Simulation summary

alpha-B2O3 was studied in r2SCAN, where its modulus of rigidity (G) equals 50 GPa and its Young's modulus (Y) equals 113 GPa. Measurements on B2O3 (amorphous) find a shear modulus of 6.9 GPa and a Young's modulus of 17.4 GPa (293 K).
Within r2SCAN, Mn2Si3O8 [P-4] is found to have a modulus of rigidity (G) of 30 GPa and a Young's modulus (Y) of 75 GPa.